Simulation summary

a learned potential, quasi-harmonic to first order, on a structure that the potential relaxed and DFT didn't run on VMg3O4 in Pm-3m, #221 finished: coefficient of linear thermal expansion parallel to c at room temperature (machine learning force field) = 9.6 ×10⁻⁶ K⁻¹
a learned potential, quasi-harmonic to first order, on a structure that the potential relaxed and DFT didn't run on Zr2CuN3 in R-3m, #166 finished: coefficient of linear thermal expansion parallel to c at room temperature (machine learning force field) = 0.7 ×10⁻⁶ K⁻¹
a learned potential, quasi-harmonic to first order, on a structure that the potential relaxed and DFT didn't run on MgWN2 in R3m finished: coefficient of linear thermal expansion parallel to c at room temperature (machine learning force field) = 5.3 ×10⁻⁶ K⁻¹